Simulation summary

Crystal	Space group	System	Theory	Remark	Result
orthorhombic PtIr<sub>7</sub>	Cmmm	substitutional Ga on the Pt site, 1/4 substitution	SevenNet-l3i5 (machine-learned potential)	-	substitution energy -0.99 eV
(0 1 0) monoclinic Co<sub>3</sub>Pt<sub>2</sub>PdO<sub>6</sub> surface	C2/m	thickness t = 12.7 Å	GGA-PBEsol	-	density of states within about 0.2 eV of the Fermi level 0.383 states/eV per atom; spin polarisation near the Fermi level -23.86 %; largest spin moment on one atom 1.514 μB
trigonal Zn<sub>2</sub>Cd<sub>3</sub>MgO<sub>6</sub>	P3m1	neutral antisite Zn on the Cd sublattice (site 3 of 3), relative to the pure elements, supercell of 48 atoms	r²SCAN	-	defect formation energy -1.11 eV
In3GaSeS3	-	sheet	HSE	doubtful	ionization energy 6.82 eV
(10-10) hexagonal ZrTa<sub>2</sub>N<sub>3</sub> surface	P-62m	thickness t = 13.7 Å	r²SCAN	-	work function 4.79 eV
(0 0 1) delta′-Ti<sub>2</sub>N surface	-	thickness t = 11.1 Å	BLYP	-	work function 3.21 eV
(0 0 1) monoclinic Hf<sub>3</sub>S<sub>4</sub> surface	C2/m	thickness t = 16.9 Å	GGA-PBEsol	-	mean distance to the nearest neighbour 2.508 Å; distance between the film's outermost nuclei 14.43 Å; shortest distance between two atoms 2.422 Å
monoclinic Hg<sub>3</sub>Mg<sub>3</sub>Se<sub>5</sub>S	Cm	-	AM05	-	volume 27.5 Å³/atom
CoB	Pnma	(100) surface, 7.6 Å film	GGA-PBE	-	density of states within about 0.2 eV of the Fermi level 0.683 states/eV per atom
(1 1 0) zircon VLuO<sub>4</sub> surface	-	thickness t = 9.9 Å	HSE	-	ionization energy 8.77 eV
Li2AuCd	Fm-3m	Ga substituting for Cd, 1 in 8	AM05	-	density of states within about 0.4 eV of the Fermi level 0.292 states/eV per atom
orthorhombic IrVWHfO<sub>8</sub>	Pmmm	-	r2SCAN+rVV10	-	net moment 0.02 μB/atom
2H-TaS2	P63/mmc	sheet, 1 layer	r2SCAN+D3(BJ)-ATM	-	cleavage energy 0.32 J/m2
rhombohedral Sn<sub>3</sub>SeS<sub>5</sub>	R3	-	DFT-LDA	-	calculated smallest direct gap 1.115 eV
trigonal Ge<sub>2</sub>SbAlTe<sub>5</sub>	P3m1	substitutional I on the Te site (next to 6 Ge), 1/20 substitution	DFT-LDA	doubtful: it includes the strain energy of another functional's geometry	substitution energy -0.52 eV
(0001) beta-Ge<sub>3</sub>N<sub>4</sub> surface	P6<sub>3</sub>/m	thickness t = 4.6 Å	GGA-PBE	-	electron affinity 5.58 eV
(0001) α-Ga<sub>2</sub>O<sub>3</sub> surface	-	thickness t = 4.5 Å	revPBE	doubtful: it includes the strain energy of another functional's geometry	surface energy 0.96 J/m2
monoclinic WNbSe<sub>4</sub>	C2/m	nanosheet, 2-layer	PBE+D3(BJ)	-	density of states within about 0.2 eV of the Fermi level 0.549 states/eV per atom
AlCl3	C2/m	two-dimensional structure, layer count 2	PBE+D3(BJ)	-	electron affinity 2.46 eV
Pb2Bi2Te5	P-3m1	-	rVV10	-	calculated gap between filled and empty levels 0.000 eV
monoclinic ordered InTe<sub>0.5</sub>Se<sub>0.5</sub>	Cm	nanosheet, 2-layer	r2SCAN+rVV10	-	mean electron mass 0.17 m_e
wurtzite AlP	P63mc	(11-20) surface, 15.5 Å film	PET-OMAD-S+D3(BJ) (machine-learned potential)	-	surface energy 1.22 J/m2
(11-20) rhombohedral PdIr surface	R-3m	thickness t = 8.2 Å	GGA-PBEsol	-	surface energy 2.57 J/m2
CsRbGa2S4	C2	(100) surface, 14.1 Å film	GGA-PBE	-	mean distance to the nearest neighbour 2.585 Å; distance between the film's outermost nuclei 12.46 Å; shortest distance between two atoms 2.298 Å